First-principles data

According to DFT (r2SCAN), Ga₄Al₂PBi₂Sb₃ [#1] has a mixing enthalpy with respect to R3 Ga₄Al₂PSb₅ and R3 Ga₄Al₂PBi₅ of 2.060 meV atom⁻¹.